First-principles data

According to vdW-DF-C09, KLi₃S₂ [R3̄m] (remark: without LO-TO splitting) has a top zone-centre optical mode of 483 1/cm.
According to DFT (LDA), BaPbZr₂O₆ [Amm2] (using the BaPbTi₂O₆ cell parameters) has a calculated direct band gap of 3.243 eV.
According to DFT (PBEsol), Ru2BC3 [Fmm2] has a mean density of states in a window of roughly ±0.4 eV centred on E_F of 0.556 states/eV per atom, a Hill-averaged shear modulus G_H of 130.4 GPa, an aggregate Young's modulus Y (VRH) of 340.1 GPa, a VRH Poisson's ratio of 0.304, a v_L (polycrystal) of 7.643 km s⁻¹ and a transverse acoustic velocity v_T in polycrystalline form of 4.053 km s⁻¹.
At the DFT (PBEsol) level, V₂Au₃ [I4/mmm] shows a calculated energy band gap of 0.00 eV.
According to r2SCAN+rVV10, RuPtCu₂Al₂ [Fmm2] has a mean density of states in a window of roughly ±0.2 eV centred on E_F of 0.480 states/eV per atom.
According to PBEsol+D3, CdSiO₃ [P2₁/c] ([010] axis strained by +2%, remaining dimensions unchanged) has a CBM effective mass of 0.37 m₀.
According to PET-OMat-S (machine-learned potential), PbMoF₆ [R3̄] has a volume of 20.5 Å³ per atom.
According to DFT (r2SCAN), Ba₂IrC₆ [Fm3̄m] has an E_form of 1.47 eV atom⁻¹.
At the DFT (r2SCAN) level, SrCo₂Mn₂O₈ [R3̄] shows a largest local magnetic moment (spin contribution) of 2.590 Bohr magnetons.
At the hybrid DFT (HSE06) level, LaY₄In₅ [P4/mmm] (remark: doubtful: it includes the strain energy of another functional's geometry) shows an E_form of -0.61 eV atom⁻¹.
According to DFT (r2SCAN), CoCu₃In₂ [Cm] has a mean density of states in a window of roughly ±0.4 eV centred on E_F of 0.406 states/eV per atom, a spin polarization around the Fermi energy of -29.20 % and a largest local magnetic moment (spin contribution) of 1.573 Bohr magnetons.
At the r2SCANh level, Cu₂HgGeTe₄ [Fmm2] shows a calculated energy band gap of 0.31 eV.
At the DFT (r2SCAN) level, MgCu₅S₅Se [P3m1] (ε_biax = +1.5% in the (0001) plane, all other strains zero) shows a mean nearest-neighbour (NN) spacing of 2.285 Å, a distance from magnesium to the closest atom in its first coordination shell of 2.392 Å and a longest Mg bond length in the first coordination shell of 2.474 Å.
According to DFT (LDA), C₄H₁₀Se [P2₁] (under 3 GPa pressure) has a hole effective mass m_h* harmonically averaged over directions of 3.501 m₀.
According to DFT (PBEsol), L12 PtNi3 [Pm-3m] (+2.4% shear strain between [110] and [001]) has a spectral reflectance at 589 nm of 70.92 %, a n(589 nm) of 2.403, a k at 589 nm of 4.633, a n(193 nm) of 1.396 and a k at 193 nm of 1.732.
At the vdW-DF2 level, α-KrF₂ (under 1 GPa pressure) shows a volume of 18.2 Å³ per atom.